{"formula": "cubic cobalt metal", "sg": "Fm-3m, #225", "case": "interstitial-interstitial C–O complex, 108-site supercell, 3.70 Å apart, sharing 1 host neighbour, C beside 6 Co, O beside 6 Co", "xc": "PBEsol on rescaled r²SCAN geometries", "remark": "not checked against measurements", "pair binding energy (positive when binding is favorable) [eV]": -0.138}
{"formula": "aluminium nitride", "case": "H interstitial defect complexed with a substitutional Ca impurity at the Al site, net spin 1 μB at charge -1 and 0 μB at charge -2", "xc": "HISS", "remark": "one charge is never the lowest (negative U); the pair isn't bound at some charges; this method missed its lab check", "transition level ε(-1/-2) measured from the VBM [eV]": 3.21, "transition level ε(-1/-2) measured down from the CBM [eV]": 3.41}
{"formula": "TaN(100) (cubic, clean, distorted)", "case": "C atom (bonded to H, 2 C and Co; one of 4 alike) of intact adsorbed CoCp2, coverage 0.65 per nm²", "xc": "r²SCAN ΔSCF on r²SCAN+rVV10 geometries", "remark": "not checked against measurements; the thin slab distorts; the surface is metastable, as it has a lower form; partly dissociated, with a bond stretched by over 18%; the slab is probably too thin, so it may be 0.4 eV off", "C 1s BE shift from C with 4 bonded H neighbors in CH4 vapor (WF of the adsorbate-free surface added) [eV]": -3.34, "initial-state C 1s binding energy shift (vs. C bound to 4 H in gaseous CH4, work function of the adsorbate-free surface added) [eV]": 0.86, "final-state (FS) term of the C 1s CLS (ref. C bound to 4 H in CH4 gas, adsorbate-free surface WF added) [eV]": -4.20}
{"formula": "ZrO2", "sg": "Pca21", "case": "Rh on Zr's site", "xc": "HSE06", "remark": "a further charge may be stable", "q_min (lowest stable charge state) [e]": -5}
{"formula": "Zn-substituted cubic BN (F-43m) ([Zn] = 1.3×10²¹ cm⁻³, 1.56% of B sites)", "case": "periodic array of neutral dopants, at the undoped r2SCAN lattice, no spin-orbit coupling", "xc": "r2SCAN", "remark": "not checked against measurements; its carriers are neither clearly free nor bound; the valence band edge is ill-defined", "calculated ⟨E⟩ − Ev of the majority-spin impurity band in the bandgap [eV]": 0.11, "calculated in-gap impurity band minimum above the VBM (majority spin) [eV]": 0.00, "calculated energy above Ev of the top of the majority-spin impurity band in the band gap [eV]": 0.24, "degree of filling of the spin-majority impurity band in the forbidden gap [%]": 100, "Zn-projected weight of the in-gap impurity band (majority spin) [%]": 14, "total projected weight on Zn's neighbors of the in-gap impurity states in the majority spin channel [%]": 31}
{"formula": "cubic Ga7AlAs8", "sg": "F-43m, #216", "case": "Ta interstitial defect, an ordered alloy", "xc": "DD-RSH-CAM", "remark": "a lower state may be missing; this method missed its lab check", "most positive stable charge state [e]": 2, "q_min (lowest stable charge state) [e]": 0.00}
{"formula": "bare tetragonal SrTiO3(001), TiO2-ended", "case": "ordered monolayer of the carboxylic acid C13H26O2 (R-COOH → RCOO* + H*, R = dodecyl, H* on a surface anion), 4.95 molecules per nm², 3 per cell", "xc": "rev-vdW-DF2", "remark": "this kind of calculation missed its lab check", "SAM thickness (uncoated surface's top atom to molecules' top atom, H atoms excluded) [angstrom]": 15.8}
{"formula": "cubic platinum", "sg": "Fm-3m, #225", "case": "Y substituting for Pt at the (111) coherent twin boundary", "xc": "PBEsol on r²SCAN geometries", "remark": "not checked against measurements", "E_seg at the site nearest the fault plane, negative for binding [eV]": -0.089, "segregation energy at the lowest-energy site near the fault (negative = bound) [eV]": -0.167}
{"formula": "atomic Cl on the Al-terminated Al3Ti(110) surface", "case": "1.4 Cl atoms/nm², most stable site", "xc": "r²SCAN+rVV10 on rescaled rev-vdW-DF2 geometries", "remark": "the same calculation in rev-vdW-DF2 missed its lab check on pure metals", "chemisorption energy of Cl relative to HCl(g) − ½ H2(g), negative if exothermic [eV]": -1.39}
{"formula": "m-hafnium(IV) oxide", "case": "substitutional Ta impurity at the Hf site complexed with a substitutional La impurity at the Hf site, charge +1, spin 1/2, about C1 symmetry, nucleus: Hf with 7 O at 2.02 to 2.23 Å, 3.12 Å from the atom with the most spin", "xc": "HSE06", "∫(ρ↑ − ρ↓) dV over the atom's Voronoi cell [electrons]": -0.004, "d-orbital spin population in the atom's PAW sphere [electrons]": -0.004}
{"formula": "dimerized Ge(100)-(2×1) with one terminal Ge-H bond per dimer atom", "case": "etch step (*Ge)2GeF2 + HF(g) + NH3(g) → (*Ge)GeF3 + *GeH + NH3(g) (HF breaking the Ge-Ge back bond, with NH3 as the proton's relay; once the site has reacted with 1 HF), 1.28 nm² cell", "xc": "HSE06-D3(BJ)//r²SCAN+rVV10 with a ωB97M-V cluster correction", "remark": "not checked against measurements", "total adsorption energy of the two co-adsorbed reactants (negative for exothermic adsorption) [eV]": -1.06, "ΣE(isolated products) − ΣE(isolated reactants) [eV]": -0.09, "ΔE (separated reactants → adsorbed products) [eV]": -0.38, "E_des of the gaseous product [eV]": 0.30}
{"formula": "magnesium monoxide", "case": "substitutional Ti impurity at the Mg site, charge 0, spin 1, about C2h symmetry, nucleus: Ti with 6 O at 2.14 to 2.19 Å, part of the defect and with the most spin", "xc": "PBEsol on HSE06 geometries", "remark": "transition-metal guests' couplings missed their lab check; the orbital term is left out, and may be large", "⁴⁷Ti anisotropic hyperfine coupling b (A∥ = a + 2b) [MHz]": -7.00}